gaseous Al(CH2Ph)Cl2, name: (benzyl)dichloroaluminium by ωB97X-D3(BJ) → Hirshfeld charge on Al 0.53 e, Hirshfeld charge on the benzyl ligand -0.11 e, net charge on each Cl atom from Hirshfeld population analysis -0.21 e
gaseous AlH(OSiH3), name: hydrido(siloxo)aluminium by ωB97X-D3(BJ) → Hirshfeld charge on Al 0.43 e, Hirshfeld charge of the lone H atom attached to the central Al atom -0.14 e, Hirshfeld charge on the siloxo ligand -0.29 e, Hirshfeld spin population ρ_spin(Al) 0.79, Hirshfeld spin population on the terminal H atom bonded to the central Al 0.14, Hirshfeld spin population on the siloxo ligand 0.07
gaseous AlH2(NH2), name: amidodihydridoaluminium by ωB97X-D3(BJ) → Hirshfeld charge on Al 0.50 e, Hirshfeld partial charge of each terminal H ligand at the Al center -0.16 e, sum of Hirshfeld atomic charges in the amido ligand -0.18 e
gaseous AlMe(OH2)⁻, doublet, in loosely held pieces, anion of: aqua(methyl)aluminium by ωB97X-D3(BJ) (remark: more diffuse functions might bind the anion more; the ion is at best metastable) → Hirshfeld charge on Al -0.44 e, Hirshfeld spin population ρ_spin(Al) 0.86
gaseous AlI⁺, doublet, cation of: aluminium monoiodide by ωB97X-D3(BJ) → Hirshfeld charge on Al 0.81 e, Hirshfeld charge on I 0.19 e, Hirshfeld spin population ρ_spin(Al) 0.74, Hirshfeld spin population ρ_spin(I) 0.26
gaseous AlMe(Me-amd), name: (N,N'-dimethylacetamidinato)(methyl)aluminium by ωB97X-D3(BJ) → Hirshfeld charge on Al 0.27 e, sum of Hirshfeld atomic charges over the CH3 ligand -0.21 e, Hirshfeld charge on the N,N'-dimethylacetamidinato ligand -0.06 e, Hirshfeld spin population ρ_spin(Al) 0.79, net Hirshfeld spin population (α − β) on Me 0.09, Hirshfeld spin population on the N,N'-dimethylacetamidinato ligand 0.12
gaseous AlCl⁻, doublet, anion of: aluminium monochloride by ωB97X-D3(BJ) (remark: more diffuse functions might bind the anion more) → Hirshfeld charge on Al -0.56 e, Hirshfeld charge on Cl -0.44 e, Hirshfeld spin population ρ_spin(Al) 0.93, Hirshfeld spin population ρ_spin(Cl) 0.07
gaseous AlOI⁻, doublet, anion of: iodooxoaluminium by ωB97X-D3(BJ) → Hirshfeld charge on Al 0.09 e, Hirshfeld charge on O -0.70 e, Hirshfeld charge on I -0.39 e, Hirshfeld spin population ρ_spin(Al) 0.68, Hirshfeld spin population ρ_spin(O) 0.16, Hirshfeld spin population ρ_spin(I) 0.17
gaseous AlMe(NH2)2, name: diamido(methyl)aluminium by ωB97X-D3(BJ) → Hirshfeld charge on Al 0.58 e, sum of Hirshfeld atomic charges over the CH3 ligand -0.19 e, Hirshfeld fragment charge of each amide (NH2) ligand -0.20 e
gaseous AlCl2(NC4H8)⁻, doublet, anion of: dichloro(pyrrolidino)aluminium by ωB97X-D3(BJ) → Hirshfeld charge on Al 0.13 e, net charge on each Cl atom from Hirshfeld population analysis -0.36 e, Hirshfeld charge on the pyrrolidino ligand -0.40 e, Hirshfeld spin population ρ_spin(Al) 0.75, unpaired spin population on each chlorine from Hirshfeld analysis 0.08, Hirshfeld spin population on the pyrrolidino ligand 0.10
gaseous AlHBr⁻, singlet, anion of: bromohydridoaluminium by ωB97X-D3(BJ) → Hirshfeld charge on Al -0.26 e, Hirshfeld charge on H -0.27 e, Hirshfeld charge on Br -0.47 e
gaseous AlMe(tBu)⁻, singlet, anion of: (tert-butyl)(methyl)aluminium by ωB97X-D3(BJ) → Hirshfeld charge on Al -0.16 e, sum of Hirshfeld atomic charges over the CH3 ligand -0.37 e, Hirshfeld charge of the tBu ligand -0.47 e
gaseous AlH3(NMe3), name: trihydrido(trimethylamine)aluminium by ωB97X-D3(BJ) → Hirshfeld charge on Al 0.25 e, Hirshfeld partial charge of each terminal H ligand at the Al center -0.20 e, Hirshfeld charge on the trimethylamine ligand 0.34 e
gaseous AlH2(NMe2), name: (dimethylamido)dihydridoaluminium by ωB97X-D3(BJ) → Hirshfeld charge on Al 0.50 e, Hirshfeld partial charge of each terminal H ligand at the Al center -0.16 e, Hirshfeld (stockholder) charge on the dimethylamido moiety -0.18 e
gaseous AlMe2(dmp)⁺, doublet, cation of: (3-dimethylaminopropyl)dimethylaluminium by ωB97X-D3(BJ) → Hirshfeld charge on Al 0.53 e, net Hirshfeld charge of each methyl (CH3) ligand -0.13 e, Hirshfeld charge on the 3-dimethylaminopropyl ligand 0.72 e, Hirshfeld spin population ρ_spin(Al) 0.11, Hirshfeld spin population per CH3 ligand 0.03, Hirshfeld spin population on the 3-dimethylaminopropyl ligand 0.81
gaseous Al(NCO)3, name: tris(isocyanato)aluminium by ωB97X-D3(BJ) → Hirshfeld charge on Al 0.82 e, Hirshfeld charge on each isocyanato ligand -0.27 e
gaseous AlH3⁺, doublet, cation of: aluminium trihydride by ωB97X-D3(BJ) → Hirshfeld charge on Al 0.93 e, minimum Hirshfeld charge on a single H atom -0.04 e, most positive hydrogen Hirshfeld atomic charge 0.06 e, Hirshfeld spin population ρ_spin(Al) 0.31, lowest Hirshfeld spin population (Nα − Nβ) on one H atom -0.01, highest hydrogen atomic spin population (Hirshfeld) 0.35
gaseous AlMe(SiMe3), name: methyl(trimethylsilyl)aluminium by ωB97X-D3(BJ) → Hirshfeld charge on Al 0.25 e, sum of Hirshfeld atomic charges over the CH3 ligand -0.19 e, Hirshfeld charge on the trimethylsilyl ligand -0.06 e, Hirshfeld spin population ρ_spin(Al) 0.75, net Hirshfeld spin population (α − β) on Me 0.08, Hirshfeld spin population on the trimethylsilyl ligand 0.17
gaseous AlH(SH), name: hydrido(sulfanyl)aluminium by ωB97X-D3(BJ) → Hirshfeld charge on Al 0.31 e, Hirshfeld charge of the lone H atom attached to the central Al atom -0.15 e, q_Hirshfeld(SH) -0.16 e, Hirshfeld spin population ρ_spin(Al) 0.79, Hirshfeld spin population on the terminal H atom bonded to the central Al 0.10, Hirshfeld spin population on the sulfanyl ligand 0.11
gaseous AlF3(PMe3)⁻, doublet, in loosely held pieces, anion of: trifluoro(trimethylphosphine)aluminium by ωB97X-D3(BJ) (remark: the ion is at best metastable) → Hirshfeld charge on Al 0.19 e, minimum Hirshfeld charge on a single F atom -0.38 e, most positive fluorine Hirshfeld atomic charge -0.36 e, Hirshfeld spin population ρ_spin(Al) 0.85, unpaired spin population on each fluorine from Hirshfeld analysis 0.05
gaseous AlH3(NHMe2)⁺, doublet, cation of: (dimethylamine)trihydridoaluminium by ωB97X-D3(BJ) → Hirshfeld charge on Al 0.56 e, lowest Hirshfeld charge on a terminal H atom bonded to the central Al -0.11 e, maximum Hirshfeld charge q of an individual terminal H on the central Al atom 0.00 e, Hirshfeld charge on the dimethylamine ligand 0.54 e, Hirshfeld spin population ρ_spin(Al) 0.33, minimum Hirshfeld spin population ρs among H atoms bonded only to the central Al 0.00
gaseous AlMe2(SiCl3)⁺, doublet, rearranged, cation of: dimethyl(trichlorosilyl)aluminium by ωB97X-D3(BJ) → Hirshfeld charge on Al 0.69 e, Hirshfeld spin population ρ_spin(Al) 0.01
gaseous Al(CH2SiMe3)Cl2⁺, doublet, rearranged, cation of: dichloro(trimethylsilylmethyl)aluminium by ωB97X-D3(BJ) → Hirshfeld charge on Al 0.50 e, net charge on each Cl atom from Hirshfeld population analysis -0.12 e, Hirshfeld spin population ρ_spin(Al) 0.10, unpaired spin population on each chlorine from Hirshfeld analysis 0.04
gaseous AlMeI, name: iodo(methyl)aluminium by ωB97X-D3(BJ) → Hirshfeld charge on Al 0.34 e, sum of Hirshfeld atomic charges over the CH3 ligand -0.16 e, Hirshfeld charge on I -0.18 e, Hirshfeld spin population ρ_spin(Al) 0.74, net Hirshfeld spin population (α − β) on Me 0.14, Hirshfeld spin population ρ_spin(I) 0.12
gaseous AlHI⁻, singlet, anion of: hydridoiodoaluminium by ωB97X-D3(BJ) → Hirshfeld charge on Al -0.25 e, Hirshfeld charge on H -0.27 e, Hirshfeld charge on I -0.49 e
gaseous AlMe2(NSi2H6), name: (disilylamido)dimethylaluminium by ωB97X-D3(BJ) → Hirshfeld charge on Al 0.61 e, net Hirshfeld charge of each methyl (CH3) ligand -0.17 e, Hirshfeld charge on the disilylamido ligand -0.27 e
gaseous AlCl2(Me-amd)⁻, doublet, anion of: dichloro(N,N'-dimethylacetamidinato)aluminium by ωB97X-D3(BJ) (remark: the ion is at best metastable) → Hirshfeld charge on Al 0.44 e, net charge on each Cl atom from Hirshfeld population analysis -0.34 e, Hirshfeld charge on the N,N'-dimethylacetamidinato ligand -0.76 e, Hirshfeld spin population ρ_spin(Al) 0.05, unpaired spin population on each chlorine from Hirshfeld analysis 0.00, Hirshfeld spin population on the N,N'-dimethylacetamidinato ligand 0.94
gaseous AlH3(CO)⁻, doublet, anion of: carbonyltrihydridoaluminium by ωB97X-D3(BJ) → Hirshfeld charge on Al 0.15 e, net charge on each H atom from Hirshfeld population analysis -0.23 e, Hirshfeld charge of the carbonyl ligand -0.45 e, Hirshfeld spin population ρ_spin(Al) 0.14, unpaired spin population on each hydrogen from Hirshfeld analysis 0.00, Hirshfeld spin on the bound CO 0.83
gaseous AlH2(SH)⁺, doublet, cation of: dihydrido(sulfanyl)aluminium by ωB97X-D3(BJ) → Hirshfeld charge on Al 0.71 e, Hirshfeld partial charge of each terminal H ligand at the Al center -0.09 e, q_Hirshfeld(SH) 0.46 e, Hirshfeld spin population ρ_spin(Al) 0.03, unpaired spin population on each terminal H of the central Al from Hirshfeld analysis 0.02, Hirshfeld spin population on the sulfanyl ligand 0.93
gaseous AlOBr⁻, doublet, anion of: bromooxoaluminium by ωB97X-D3(BJ) → Hirshfeld charge on Al 0.10 e, Hirshfeld charge on O -0.71 e, Hirshfeld charge on Br -0.39 e, Hirshfeld spin population ρ_spin(Al) 0.71, Hirshfeld spin population ρ_spin(O) 0.16, Hirshfeld spin population ρ_spin(Br) 0.13
gaseous AlH3(NCMe)⁺, doublet, cation of: (acetonitrile)trihydridoaluminium by ωB97X-D3(BJ) → Hirshfeld charge on Al 0.63 e, lowest Hirshfeld charge on a terminal H atom bonded to the central Al -0.10 e, maximum Hirshfeld charge q of an individual terminal H on the central Al atom 0.01 e, Hirshfeld charge on the acetonitrile ligand 0.45 e, Hirshfeld spin population ρ_spin(Al) 0.34, minimum Hirshfeld spin population ρs among H atoms bonded only to the central Al 0.00
gaseous AlMe(NEt2)⁻, singlet, anion of: (diethylamido)(methyl)aluminium by ωB97X-D3(BJ) → Hirshfeld charge on Al -0.17 e, sum of Hirshfeld atomic charges over the CH3 ligand -0.38 e, Hirshfeld fragment charge q(NEt2) -0.45 e